First-principles data

| Crystal | Symmetry | System | Functional | Remark | Result |
|---|---|---|---|---|---|
| monoclinic gallium oxide | - | complex formed by an aluminum dopant on a gallium site and a beryllium dopant on a gallium site, charge 0, at a 6-fold site of Ga and a 4-fold site of Ga, C1 symmetry | r²SCAN | - | average Be–O bond length over 3 bonds to the defect Be 1.636 Å; average Al–O bond length over 4 bonds to the defect Al 1.909 Å; net μ$_{spin}$ 1 μB |
| complex of added Cl and an As dangling bond (back bonds to two Ga and one In) in the vicinity of the Al$_{2}$O$_{3}$–In$_{0.5}$Ga$_{0.5}$As(110) interface | - | 0.6 Å into the In0.5Ga0.5As from interface 1, the upper (110) face of In0.5Ga0.5As against Al2O3 | HSE06 | one site in one model; the defect moves or rebonds away from this site; the site was built around H, so may be tight; a lower structure may be missing; the passivant doesn't stay bonded at the defect; not checked against measurements | E$_{bind}$ of Cl (isolated-atom reference, positive = stable against loss of the atom), same charge 0 with and without the atom 2.39 eV; binding energy with respect to free atomic chlorine (positive if favorable) for a Fermi level at the In$_{0.5}$Ga$_{0.5}$As valence band edge 2.39 eV; Cl binding energy relative to the gas-phase atom (positive when bound, E$_{F}$ midway between the VBM and CBM of In$_{0.5}$Ga$_{0.5}$As) 2.14 eV |
| V_O with NH added, near the amorphous HfO$_{2}$/amorphous In$_{2}$O$_{3}$ interface | - | 2.4 Å into the amorphous In2O3 from interface 1 | r²SCAN | one site in one model; a metastable level in HSE06; the glass itself may hold the carrier; the passivant doesn't stay bonded at the defect; includes a wider rearrangement of the stack; the same calculation in HSE06 missed its lab check | thermodynamic transition level ε(+4/+3) relative to the valence band maximum of amorphous In$_{2}$O$_{3}$ 0.67 eV |
| iridium | Fm$\bar{3}$m | cleavage along a (111) plane doped with Se at Ir sites, 3.91 Se per nm² or 1 per 4 primitive cells of the plane, neutral cell, cut between atomic planes 2.22 Å apart | r²SCAN | - | energy per unit area to pull the two halves far apart without relaxation 4.010 J/m2 |
| P at the Ir/TaN coincidence phase boundary, (111) plane of Ir against the N-terminated (0001) plane of WC-type TaN | - | one solute atom per 1.02 nm², matched at 16:13 surface cells, rotated by 13.9°, TaN strained by 2.7% and 2.7% | PBEsol | not checked against measurements; an idealized interface, with no sites tried inside the TaN | min E$_{seg}$ vs. substitutional solute in bulk Ir (E$_{seg}$ < 0: segregation favored) -2.42 eV |
| p(2×2)-reconstructed Si(100) slab (initially adsorbate-free, tilted dimers) with HF added at an areal density of 6.8 nm⁻² | - | recoil ejection of F from the surface, kick along the outward normal to the F atom, which has 1 F-Si bond to the surface and is outermost, 1.18 nm² cell at 0 K | r²SCAN molecular dynamics | not checked against measurements | estimated outward kinetic energy of the ejected F$_{3}$Si after a recoil of 7.334 eV 0.23 eV |
| the reaction cyclo[CCHCHCHCHCH]* → CHCHCHCHCHC* on Al/Ru-terminated RuAl(110) | - | - | rev-vdW-DF2 | not checked against measurements | ΔE$_{r}$ (each adsorbed species calculated separately) -0.06 eV |
| gaseous BFBr2 | - | name: dibromofluoroborane | binary-encounter-Bethe (BEB) theory on G0W0 levels//ωB97X-D3(BJ) | not checked against measurements | total ionisation cross section σ$_{ion}$ for 12 eV electrons 0.187 Å²; total ionisation cross section σ$_{ion}$ for 15 eV electrons 1.62 Å²; total ionisation cross section σ$_{ion}$ for 20 eV electrons 4.05 Å²; total ionisation cross section σ$_{ion}$ for 30 eV electrons 7.43 Å²; total ionisation cross section σ$_{ion}$ for 50 eV electrons 10.1 Å²; total ionisation cross section σ$_{ion}$ for 70 eV electrons 10.5 Å² |